Relaxed structures from a DFT study of Zn on Al's site near the interface of amorphous Al2O3 on amorphous InGaZn4O7

They can include metastable forms and reference structures, such as a clean host or a free molecule. Learned potentials proposed many of the starting structures, and made any amorphous part.

A periodic cell (Al51Ga11In11O155Zn45, charge +1), relaxed in HSE06:
273
Lattice="11 0 0 0 11 0 0 0 25.5228" pbc="T T T"
Zn 3.572 4.398 0.007
Zn 0.59 1.399 0.18
O 5.534 3.938 0.164
O 8.594 7.787 0.156
Al 10.739 4.603 0.284
Zn 2.273 7.006 0.35
Zn 5.117 8.629 0.375
Ga 6.637 0.52 0.494
Zn 10.545 7.904 0.508
O 7.05 9.765 0.55
In 7.616 5.847 0.687
O 3.227 8.874 0.746
Zn 8.62 2.322 1.394
O 3.025 5.628 1.397
O 6.037 7.217 1.421
O 3.95 1.904 1.647
O 10.443 1.581 1.786
O 6.866 1.381 2.094
O 7.785 3.997 2.061
O 10.925 4.473 2.062
O 0.902 7.604 2.122
In 7.772 8.474 2.094
In 5.734 3.224 2.263
Zn 4.481 6.53 2.376
O 8.675 6.595 2.532
Zn 1.396 5.697 2.558
Zn 2.4 8.92 2.588
Zn 10.708 10.911 2.735
O 9.563 9.357 2.932
Ga 3.073 0.992 3.017
O 1.688 10.706 3.009
Zn 0.344 2.816 3.139
O 4.88 4.889 3.31
In 8.942 4.843 3.646
Zn 10.529 7.712 3.569
O 3.812 7.93 3.61
O 6.976 9.599 3.615
O 4.4 0.044 3.829
O 2.191 2.46 3.781
Zn 6.313 0.662 3.858
O 5.567 2.56 4.349
O 1.976 5.473 4.443
Zn 5.33 8.922 4.437
In 3.449 3.864 4.635
Ga 8.655 10.014 4.58
O 10.278 0.178 4.744
O 10.223 3.425 4.659
Zn 5.767 5.713 4.846
O 0.939 8.409 4.896
O 9.978 6.322 5.016
Zn 2.623 7.328 5.072
Zn 1.052 10.364 5.065
O 7.594 5.03 5.292
O 7.678 0.417 5.357
O 6.35 7.373 5.554
Zn 4.233 0.434 5.728
In 0.4 4.839 5.73
O 8.938 8.635 5.767
Zn 9.408 1.514 5.947
Ga 8.127 6.876 5.911
O 4.645 4.635 6.09
O 2.373 0.185 6.212
In 6.443 3.213 6.191
O 5.106 9.734 6.183
In 10.748 7.948 6.612
O 1.786 3.563 6.68
O 3.238 7.724 6.855
Zn 6.629 10.804 6.915
O 5.352 1.448 7.004
Zn 1.5 1.638 7.041
O 8.183 2.446 7.15
Zn 5.295 8.13 7.232
O 0.557 6.145 7.426
Zn 2.712 9.569 7.471
O 10.684 1.436 7.609
O 8.732 6.922 7.732
O 0.73 9.373 7.657
Zn 4.685 5.112 7.979
O 6.256 4.036 8.2
Zn 2.314 6.789 8.25
Ga 1.962 3.815 8.531
O 5.595 6.76 8.538
O 6.771 9.676 8.476
Zn 4.226 1.159 8.566
Zn 9.7 2.838 8.56
Zn 0.011 10.816 8.685
Zn 6.998 2.353 8.808
Zn 7.311 5.632 8.831
O 2.549 2.099 8.9
O 3.824 10.28 8.919
Zn 10.258 5.699 8.956
O 3.109 5.102 9.111
In 8.325 8.523 9.143
O 8.789 4.459 9.346
O 0.403 3.973 9.461
O 9.492 10.122 9.776
O 5.669 1.405 9.925
O 2.42 7.679 9.909
O 8.569 2.023 10.095
Zn 5.713 10.254 10.116
O 10.475 7.08 10.285
O 1.162 10.959 10.287
O 7.531 7.09 10.41
Zn 5.514 7.287 10.399
In 2.845 9.599 10.685
Ga 8.578 0.383 10.912
In 2.131 1.685 10.982
Ga 8.414 3.665 11.103
Ga 1.109 7.225 11.078
Zn 3.458 5.108 11.203
O 4.767 8.853 11.265
Ga 5.374 2.474 11.374
O 6.591 3.881 11.365
Zn 0.401 4.366 11.42
Zn 10.791 9.961 11.426
O 7.15 10.44 11.436
O 3.677 3.181 11.514
Zn 8.988 6.913 11.703
O 3.471 0.309 11.817
O 9.59 4.907 11.864
O 4.914 6.15 11.947
O 1.709 5.734 12.087
O 1.187 8.777 12.051
O 0.734 2.62 12.236
O 9.817 0.404 12.271
O 9.352 8.599 12.652
O 8.442 2.602 12.85
Zn 6.429 5.295 12.764
Zn 4.681 7.851 12.995
Zn 7.7 9.529 13.033
O 5.592 1.649 13.129
Ga 10.174 1.976 13.209
Al 4.111 0.52 13.412
O 7.947 6.189 13.634
Zn 10.97 8.477 13.66
Zn 9.614 5.234 13.814
O 2.986 7.516 13.961
Ga 7.085 2.442 14.051
Zn 4.284 3.223 14.082
Al 1.99 6.038 14.059
Zn 1.575 2.664 14.15
O 0.187 6.594 14.225
O 6.28 8.287 14.172
O 3.162 1.613 14.314
O 2.715 4.392 14.284
O 4.233 9.986 14.333
O 10.438 3.65 14.416
O 6.15 4.073 14.354
O 0.128 1.294 14.632
O 7.201 10.596 14.618
O 1.156 9.594 14.761
Al 2.814 8.969 14.947
Al 7.516 7.266 14.978
Al 5.776 9.75 15.295
Al 0.316 10.887 15.529
O 7.832 1.879 15.66
O 8.986 7.756 15.832
Al 8.126 0.166 15.952
O 1.753 5.891 15.997
Al 0.132 6.56 16.037
O 9.706 10.371 16.04
Al 10.654 3.59 16.136
Al 5.869 4.744 16.084
O 4.55 3.242 16.154
Al 2.89 4.419 16.19
O 4.308 5.665 16.162
O 1.422 3.166 16.325
O 6.79 6.361 16.3
O 10.03 5.266 16.524
O 5.358 0.196 16.593
O 3.042 8.787 16.622
O 6.49 8.983 16.762
O 7.423 4.129 16.948
Al 9.659 8.861 16.988
O 1.085 0.388 17.095
Al 4.836 1.815 17.122
O 0.215 8.005 17.061
Al 7.9 2.454 17.403
O 9.825 2.625 17.357
Al 8.501 5.413 17.493
O 7.778 0.27 17.736
Al 1.654 2.039 17.657
Al 3.656 6.216 17.708
Al 6.456 7.502 17.843
Al 1.762 8.599 17.795
O 3.294 1.522 17.965
Al 6.061 10.334 18.04
O 3.04 4.564 18.057
O 1.222 10.37 18.104
O 6.154 2.398 18.175
O 5.189 6.432 18.556
O 7.886 6.703 18.576
O 2.575 7.244 18.585
O 9.391 9.479 18.649
O 1.028 2.887 19.037
O 9.268 4.673 19.013
O 5.916 8.852 19.059
Al 10.138 3.109 19.176
Al 8.86 0.249 19.26
O 8.41 2.211 19.291
O 5.202 0.268 19.435
Al 3.643 1.094 19.633
Al 6.793 2.925 19.741
Al 2.523 4.131 19.714
O 0.829 8.491 19.759
O 1.181 5.403 20.014
Al 10.077 8.539 19.962
O 10.423 0.677 20.131
O 6.749 4.653 20.101
Al 8.355 5.715 20.137
Al 5.377 5.771 20.18
O 3.678 2.747 20.288
Al 2.012 7.071 20.271
Zn 0.929 10.387 20.261
O 9.579 6.995 20.475
O 3.736 5.37 20.642
Al 5.055 8.579 20.566
O 7.762 10.831 20.57
O 2.548 0.25 20.658
O 3.345 8.27 20.928
Al 6.144 0.318 21.025
O 10.416 3.258 20.999
O 6.095 2.123 21.136
O 5.929 7.116 21.186
Al 0.489 4.61 21.413
O 9.588 9.246 21.524
Al 10.704 1.634 21.665
O 5.358 9.879 21.688
Al 4.511 2.63 21.855
O 2.069 3.958 21.968
O 8.413 5.677 22.006
O 1.841 6.7 22.081
Al 9.114 7.413 22.163
Al 8.502 10.517 22.203
Al 2.368 0.301 22.447
O 9.248 1.2 22.538
Al 3.301 5.358 22.479
O 0.909 10.184 22.499
O 4.08 1.089 22.613
O 1.155 1.715 22.748
Al 3.009 8.085 22.714
O 4.769 4.092 22.817
O 6.854 0.347 22.938
O 10.754 4.987 22.982
O 7.684 8.031 22.959
O 4.254 6.845 23.115
Al 6.037 7.252 23.064
Al 8.937 4.708 23.348
O 10.478 7.603 23.286
O 7.576 3.446 23.376
O 3.288 9.852 23.438
Al 5.075 10.513 23.386
Al 7.894 1.714 23.53
Al 10.688 9.382 23.497
Al 1.69 3.305 23.666
Al 0.841 6.433 23.651
O 9.017 9.993 23.87
Al 6.077 4.273 24.023
O 2.321 5.132 24.057
O 5.793 8.863 24.104
O 6.617 5.923 24.191
O 1.971 7.901 24.19
Al 7.747 8.924 24.541
O 3.08 2.745 24.632
O 5.054 0.424 25.043
O 0.439 3.192 24.999
Al 2.145 9.609 24.974
O 9.1 4.766 25.13
O 7.981 1.517 25.246
O 0.335 9.538 25.198
O 2.188 0.365 25.446
O 0.386 6.189 25.414
Al 3.633 1.379 25.514

A periodic cell (Al51Ga11In11O155Zn45, net moment 1 μB), relaxed in HSE06:
273
Lattice="11 0 0 0 11 0 0 0 25.5228" pbc="T T T"
Zn 3.563 4.414 0.026
Zn 0.556 1.38 0.166
O 5.516 3.918 0.161
O 8.549 7.77 0.163
Al 10.69 4.606 0.32
Zn 2.248 6.997 0.341
Zn 5.079 8.647 0.355
Ga 6.627 0.51 0.502
Zn 10.505 7.889 0.485
O 7.006 9.747 0.567
In 7.567 5.839 0.654
O 3.189 8.866 0.748
Zn 8.61 2.31 1.406
O 2.998 5.636 1.414
O 6.003 7.219 1.415
O 3.947 1.869 1.665
O 10.432 1.572 1.808
O 6.858 1.372 2.108
O 7.77 3.991 2.056
O 10.873 4.484 2.105
O 0.872 7.597 2.13
In 7.741 8.461 2.097
In 5.718 3.209 2.251
Zn 4.461 6.535 2.376
O 8.65 6.594 2.542
Zn 1.372 5.702 2.567
Zn 2.374 8.907 2.58
Zn 10.699 10.898 2.739
O 9.539 9.358 2.937
Ga 3.063 0.977 3.029
O 1.677 10.695 3.027
Zn 0.333 2.802 3.149
O 4.87 4.884 3.301
In 8.942 4.834 3.629
Zn 10.498 7.708 3.562
O 3.794 7.93 3.618
O 6.961 9.594 3.625
O 4.39 0.031 3.85
O 2.181 2.452 3.792
Zn 6.3 0.657 3.861
O 5.544 2.559 4.355
O 1.967 5.465 4.448
Zn 5.305 8.934 4.433
In 3.45 3.858 4.632
Ga 8.644 10.015 4.58
O 10.215 3.408 4.681
O 10.274 0.172 4.754
Zn 5.769 5.706 4.829
O 0.925 8.401 4.896
O 9.967 6.314 5.022
Zn 2.608 7.323 5.074
Zn 1.047 10.356 5.075
O 7.591 5.015 5.283
O 7.674 0.426 5.353
O 6.35 7.363 5.547
Zn 4.235 0.435 5.744
In 0.393 4.833 5.736
O 8.93 8.634 5.768
Zn 9.417 1.532 5.935
Ga 8.129 6.867 5.9
O 4.646 4.639 6.087
O 2.374 0.183 6.219
In 6.445 3.213 6.187
O 5.114 9.732 6.193
In 10.741 7.947 6.611
O 1.797 3.568 6.681
O 3.239 7.722 6.855
Zn 6.638 10.808 6.915
O 5.357 1.451 7.012
Zn 1.511 1.645 7.04
O 8.187 2.446 7.151
Zn 5.294 8.114 7.213
O 0.561 6.149 7.426
Zn 2.717 9.569 7.481
O 10.695 1.447 7.607
O 0.732 9.376 7.646
O 8.74 6.921 7.725
Zn 4.694 5.118 7.975
O 6.264 4.042 8.196
Zn 2.315 6.79 8.253
Ga 1.978 3.822 8.531
O 5.617 6.763 8.53
O 6.795 9.697 8.481
Zn 4.242 1.166 8.58
Zn 9.709 2.849 8.553
Zn 0.034 10.826 8.68
Zn 7.006 2.366 8.814
Zn 7.328 5.633 8.825
O 2.565 2.108 8.905
O 3.834 10.287 8.92
Zn 10.269 5.711 8.97
O 3.123 5.11 9.114
In 8.342 8.528 9.13
O 8.801 4.467 9.345
O 0.411 3.989 9.444
O 9.51 10.128 9.755
O 5.689 1.404 9.936
O 2.42 7.699 9.901
O 8.581 2.038 10.094
Zn 5.739 10.259 10.12
O 10.488 7.101 10.293
O 1.189 10.963 10.28
O 7.56 7.105 10.41
Zn 5.546 7.288 10.39
In 2.87 9.605 10.694
Ga 8.596 0.388 10.885
In 2.162 1.683 10.991
Ga 8.44 3.669 11.114
Ga 1.123 7.247 11.086
Zn 3.491 5.099 11.22
O 4.795 8.854 11.247
Ga 5.416 2.458 11.406
O 6.621 3.875 11.368
Zn 0.421 4.373 11.405
Zn 10.805 9.965 11.417
O 7.18 10.447 11.437
O 3.717 3.173 11.515
Zn 9.006 6.956 11.726
O 3.494 0.305 11.839
O 9.613 4.915 11.852
O 4.964 6.143 11.932
O 1.725 5.743 12.065
O 1.221 8.804 12.057
O 9.841 0.431 12.226
O 0.761 2.637 12.206
O 9.425 8.652 12.659
Zn 6.48 5.295 12.772
O 8.477 2.613 12.899
Zn 4.749 7.846 12.976
Zn 7.769 9.579 13.046
O 5.631 1.63 13.156
Ga 10.214 1.98 13.192
Al 4.126 0.514 13.44
O 8.009 6.239 13.607
Zn 0.045 8.567 13.693
Zn 9.664 5.267 13.799
O 3.021 7.51 13.874
Al 2.013 6.048 14.02
Ga 7.129 2.423 14.12
Zn 4.327 3.235 14.081
O 6.354 8.329 14.112
Zn 1.605 2.683 14.157
O 2.747 4.41 14.233
O 0.22 6.66 14.209
O 3.202 1.631 14.328
O 6.206 4.071 14.336
O 10.529 3.709 14.398
O 4.244 9.965 14.361
O 0.211 1.261 14.536
O 7.26 10.626 14.645
O 1.276 9.608 14.87
Al 7.58 7.316 14.967
Al 2.889 8.873 14.965
Al 5.819 9.768 15.265
Al 0.416 10.954 15.588
O 7.817 1.895 15.771
O 9.041 7.849 15.834
Al 8.166 0.194 16.007
Al 5.906 4.776 16.05
O 4.362 5.697 15.994
O 1.794 5.96 15.954
Al 0.176 6.681 16.029
O 9.769 10.441 16.033
O 4.605 3.258 16.144
Al 10.755 3.752 16.117
Al 2.969 4.451 16.143
O 6.855 6.369 16.242
O 1.496 3.246 16.273
O 10.073 5.398 16.544
O 5.334 0.172 16.558
O 3.165 8.32 16.595
O 6.378 8.909 16.71
O 7.404 4.156 16.967
Al 9.723 8.948 17
O 1.009 0.51 17.149
Al 4.854 1.801 17.096
O 0.314 8.144 17.057
O 9.9 2.805 17.264
Al 3.573 6.504 17.401
Al 7.941 2.545 17.532
Al 8.519 5.405 17.509
Al 1.659 2.086 17.599
O 7.741 0.04 17.739
Al 6.441 7.479 17.809
O 3.077 4.732 17.926
Al 1.875 8.572 17.863
O 3.313 1.608 17.951
Al 6.089 10.262 17.984
O 6.153 2.36 18.196
O 5.078 6.529 18.424
O 2.213 10.21 18.445
O 7.815 6.645 18.568
O 2.524 7.188 18.642
O 9.49 9.47 18.678
O 1.089 2.97 18.98
O 9.181 4.615 19.047
O 8.694 1.98 19.109
Al 10.165 3.092 19.123
O 5.976 8.828 19.073
Al 3.351 0.379 19.227
O 5.101 0.141 19.318
Al 8.915 0.207 19.274
Al 2.544 4.239 19.518
Al 5.761 3.111 19.723
O 0.779 8.367 19.921
O 1.155 5.342 20.05
Al 10.049 8.512 20.037
O 3.966 3.142 20.111
O 6.485 4.702 20.05
Al 8.219 5.648 20.141
Al 5.22 5.936 20.082
O 10.505 0.46 20.256
Al 2.051 6.986 20.325
Zn 1.025 10.217 20.437
O 9.382 7.007 20.467
O 3.593 5.598 20.633
Al 5.054 8.652 20.572
O 7.74 10.82 20.57
O 2.531 0.418 20.751
Al 6.099 0.354 20.882
O 3.329 8.346 20.949
O 10.468 3.144 20.958
O 5.907 2.079 21.149
O 5.872 7.169 21.183
Al 0.564 4.439 21.409
O 9.566 9.216 21.616
Al 10.688 1.54 21.677
O 5.301 9.99 21.662
Al 4.268 2.645 21.846
O 2.182 3.831 22.016
O 8.379 5.583 22.013
O 1.83 6.682 22.122
Al 9.046 7.34 22.178
Al 8.445 10.517 22.217
Al 2.333 0.338 22.539
Al 3.287 5.367 22.499
O 9.216 1.18 22.561
O 0.932 10.137 22.576
Al 2.982 8.105 22.728
O 3.946 1.174 22.781
O 4.711 4.101 22.816
O 1.071 1.697 22.857
O 6.828 0.339 22.991
O 10.792 4.869 22.963
O 7.642 7.969 22.985
O 4.216 6.857 23.143
Al 5.986 7.241 23.071
Al 8.955 4.62 23.331
O 10.429 7.525 23.292
O 7.548 3.415 23.399
Al 5.064 10.571 23.381
Al 10.617 9.331 23.466
O 3.29 9.849 23.467
Al 7.863 1.69 23.55
Al 0.819 6.395 23.649
Al 1.642 3.306 23.735
O 8.963 9.968 23.892
Al 6.038 4.248 23.996
O 2.284 5.129 24.075
O 5.77 8.875 24.088
O 6.538 5.907 24.204
O 1.931 7.896 24.198
Al 7.694 8.906 24.542
O 2.998 2.768 24.748
Al 2.094 9.597 24.96
O 5.038 0.419 25.076
O 0.385 3.192 25.064
O 9.076 4.768 25.115
O 0.279 9.515 25.189
O 7.982 1.501 25.272
O 0.356 6.173 25.425
O 2.156 0.346 25.45
Al 3.606 1.365 25.519
